DFT results

We ran r²SCAN on the Coᵢ defect in 4H-SiC (space group P6₃mc) (4H polytype, charge -1, atom: C with 4 Si at 1.87 to 1.89 Å, 4.8 Å from the defect) and found that its ground-state q_Bader(C) is -2.75 e and its Δq_Bader(C) relative to the pristine bulk is -0.02 e.
We ran PBE0-D3(BJ)//ωB97X-D3(BJ) on the reactant complex of the gas-phase insertion TaH3Cp2 + SiHCl → TaH2(SiH2Cl)Cp2 (singlet) (remark: not checked against measurements) and found that its 298 K enthalpy referenced to the isolated reactants is -111.5 kJ/mol.
We ran ωB97M-V/SMD//B3LYP-D4 on the intermediate in the aqueous cleavage of the Si-N bond of Si(NH2)2(OH)-N(SiH3)2 (a cluster model of silicon nitride) by water (helped by NH3) (3 further explicit waters, etchant at 1 mol/L, associative path; at this point: adduct) and found that its Wiberg bond order (WBO) of the silicon–nitrogen bond to the leaving group is 0.65, its IAO partial charge of the central Si is 1.75 e and its q_IAO(leaving N) is -1.33 e.
When the (Ta_Hf + Hᵢ) complex in monoclinic HfO₂ (space group P2₁/c) (charge +1, spin 1/2, about C1 symmetry, nucleus: Hf with 7 O at 2.04 to 2.24 Å, 3.53 Å from the atom with the most spin) is calculated with r2SCAN on HSE06 geometries (remark: this charge is never the stable one), the local spin population from Voronoi analysis is 0.006 electrons.
We ran r2SCAN molecular dynamics on the recoil ejection of AlF from the surface of F-modified α-Al₂O₃(0001) (O → 2 F, 5.1 nm⁻², from the bare surface) (kick along the outward normal to the group AlF as a whole with ligands that it shared with its neighbours, which has 2 Al-O, 2 Al-F and 1 F-Al bonds to the surface and whose Al lies 1.70 Å below the highest atom, 1.37 nm² cell at 0 K, one trajectory after a recoil of 16.07 eV, the departing fragment being the kicked atoms with any ligands that hung on them, less any that have broken away) and found that its normal-component kinetic energy of the leaving fragment at 6.69 fs is 13.28 eV, its normal-component kinetic energy of the leaving fragment at 14.1 fs is 8.44 eV, its normal-component kinetic energy of the leaving fragment at 24.62 fs is 4.96 eV, its normal-component kinetic energy of the leaving fragment at 35.84 fs is 3.63 eV, its normal-component kinetic energy of the leaving fragment at 49.77 fs is 3.20 eV and its normal-component kinetic energy of the leaving fragment at 63.32 fs is 2.98 eV.
We ran r²SCAN on F on O's site next to Si on Hf's site in HfZrO4 (space group Pc) (polar orthorhombic phase, Hf and Zr in alternate (001) planes, charge +1, at a 3-fold site of O, C1 symmetry, local vibrational mode: the 3rd highest of 3, mostly of atoms other than the defect's Si and F) (remark: its lab check passed, but had no case like this) and found that its harmonic frequency is 851 cm⁻¹ and its harmonic vibrational frequency with silicon-30 substituted for the defect's silicon-28 atom is 850 cm⁻¹.
When a W atom (in F5W; bonded to 5 F, and to 2 Ge of the surface) of reacted WF6 (split into F5W (on Ge and Si) and F (on Si)) on bare Si₀.₅Ge₀.₅(100) slab with surface dimers buckled in a p(2 × 2) pattern (coverage 0.82 per nm²) is calculated with HSE06 ΔSCF on r2SCAN+rVV10 geometries (remark: its lab check passed, but had no case like this; one random arrangement of the alloy; its calibration, in a metal, may not carry over; other products may be lower; less sure, as electrons probably drifted into a level that the hole pulls down; less sure for a transition metal in a compound), the W 4f7/2 binding energy (referenced to the vacuum level of the adsorbate-free surface, calibrated to one measured line) is 39.89 eV.
When gas-phase Al(N(CH₃)₂)3 + Br -> Al(CH₃NCH₂)(N(CH₃)₂)2 + HBr is calculated with collision-limit rate theory on PBE0-D3(BJ)//ωB97X-D3(BJ) (remark: no saddle was found, and the real rate may be far lower; the pair may be trapped as a complex), the log10 rate constant (upper bound, cm3 molecule-1 s-1, 100 °C, high-P limit) is -9.5, the log10 rate constant (upper bound, cm3 molecule-1 s-1, 200 °C, high-P limit) is -9.5, the log10 rate constant (upper bound, cm3 molecule-1 s-1, 300 °C, high-P limit) is -9.4 and the log10 rate constant (upper bound, cm3 molecule-1 s-1, 400 °C, high-P limit) is -9.4.
We ran RPBE//r2SCAN+rVV10 on the reaction Co(C5H5)(CO)* → Co(C5H5)* + CO* (further dissociation; following CoCp(CO)2 → Co(C5H5)(CO)* + CO*; the grafted Co is bonded to four W of the surface) on bare W(110) (1.13 nm² cell) (remark: not checked against measurements; its electronic state is in doubt) and found that its reaction energy (negative = exothermic) is 0.43 eV and its ΔE_rxn, product at the best site found is -0.08 eV.
We ran TASK on a Ge vacancy near the interface of SiO2 on Ge(001) (4.9 Å into the Ge from interface 1, at a site bonded to 4 Ge) (remark: one site in one model; a nearby site is lower; a lower state of another sort isn't counted; not converged with the cell's size; the same calculation in HSE06 missed its lab check) and found that its effective correlation energy U for defect charge q = -3 is 0.37 eV.
When oxygen interstitial (O_i) in amorphous In-Zn oxide with In:Zn = 2:1 (at a site where it rests at charge 0 as a peroxide ion, with O bonded to In at 2.21 Å, In at 2.37 Å, and O bonded to In at 2.18 Å, In at 2.18 Å) is calculated with r²SCAN (remark: a learned potential made the glass; not checked against measurements, and a related check on crystals missed; the RPA puts such levels lower in energy; one site in one model; includes a lasting rearrangement of the glass), the E_CBM - E(2-/0) is 0.42 eV.
We ran LAK on r2SCAN geometries on an In atom (bonded to 6 O; 3.62 Å from the defect) at interstitial H (charge -1; as H on metal; nearest metals In at 1.8 Å, Ga at 2.1 Å, In at 2.7 Å, In at 2.9 Å and In at 3.3 Å) in amorphous indium gallium oxide with an atomic In:Ga ratio of 3:1 (remark: such values missed their lab check, which had only other elements; a learned potential made the glass; usually not the lowest form at this charge) and found that its ¹¹⁵In quadrupolar coupling constant C_Q is -129 MHz.
We ran HSE on Ru on Mg's site in MgAl2O4 spinel (space group Fd-3m) (remark: less sure for a partly filled d or f shell; the host's gap may be too narrow) and found that its E(+/2+) - E_VBM is 2.40 eV, its E_CBM - E(+/2+) is 4.78 eV, its E(0/+) - E_VBM is 3.28 eV, its E_CBM - E(0/+) is 3.91 eV, its E(-/0) - E_VBM is 5.40 eV and its E_CBM - E(-/0) is 1.79 eV.
When SiHCl3 adsorbed on bare TiN(111), ending in Ti (coverage 1.08 per nm², intact) is calculated with r2SCAN+rVV10 (remark: this method missed its lab check; the slab's magnetism is unchecked; the slab's magnetism is probably much exaggerated; at best metastable, as a reacted form is lower in r2SCAN+rVV10), the binding energy to the surface (negative if bound) is -0.71 eV.
We ran optB88-vdW//rev-vdW-DF2 on SiH₃CH₃/CoSi₂(111) (Si-terminated) with 3.4 EtCp/nm² preadsorbed (1.49 nm² cell) (remark: the same calculation in rev-vdW-DF2 missed its lab check on clean surfaces; the layer has a lower arrangement that the search missed; the clean surface's cell may differ in width) and found that its adsorption energy relative to that on the clean surface (positive = destabilized) is -0.09 eV.
We ran HSE on the (Ge_Si + Si_N) complex in β-Si₃N₄ (charge +2, spin 1/2, on the N site with 3 Si at a mean 1.74 Å, about Cs symmetry, nucleus: Si with 3 N at 1.72 to 1.75 Å, 2.5 Å from the atom with the most spin, mean of 2 alike) (remark: the isotropic part lacks core polarization) and found that its ²⁹Si A-tensor principal component of least magnitude is -192 MHz, its median-magnitude eigenvalue of A(²⁹Si) is -194 MHz and its ²⁹Si principal hyperfine coupling constant of largest magnitude is -256 MHz.